1. TaMnNi2 in P4/mmm: r²SCAN polycrystalline longitudinal sound velocity 5.379 km s⁻¹, transverse sound velocity vt of the polycrystalline aggregate 2.976 km s⁻¹, Debye temperature from elastic constants 425.5 K